Calculated properties

compound	space group	case	theory	theoretical Eg [eV]	lab value
HgTe	F-43m	at 1 GPa	SCAN	0.00	HgTe (F-43m) at ambient pressure: band gap 0.0 eV (300 K)
Pt3Zn2Al	Cmmm	-	HSE06	0.00	-
YNbSe4	C2/c, No. 15	-	HSE06	0.34	-
Cd3Hg2Se5	R3m	+1% biaxial strain in the (10-10) plane, other dimensions held	HSE06	0.61	-